Calculated properties

We ran hybrid DFT (HSE06) on N at O's lattice site in an m-HfO$_{2}$(010) stack between TiN(001) electrodes, excess O 7.5 nm⁻² (in monoclinic HfO$_{2}$, 7.4 Å from the outermost electrode layer at interface 1, site with 3 Hf nearest neighbours, areal density 9.4×10¹³ cm⁻²) (remark: one site in one model) and found that its q at E$_{F}$ of the electrode is -1 e, its Bader electrons gained by the electrode from the defect is -0.38, its N–Hf bond length, the shortest bond of the N atom is 1.990 Å and its QTAIM atomic charge of N is -1.70 e.